Calculated properties

formula	symmetry	method	remark	V/N [Å³/atom]
Cu<sub>2</sub>PdNi<sub>5</sub>	I4/mmm	HSE12s	doubtful	12.8
CaKI<sub>2</sub>Br	Cmcm	mBEEF	-	39.3